{"formula": "Y6ScInN8", "sg": "P2/m, No. 10", "case": "(100) plane strained biaxially by -1%", "xc": "PET-MAD-S 1.6 (machine-learned potential)", "energy relative to the unstrained cell [meV/atom]": 2.906, "mean in-plane stress, positive in tension [GPa]": -3.407}
{"formula": "Li3AgH4Se4", "sg": "P2", "xc": "r2SCAN", "mean electron effective mass [electron masses]": 0.38}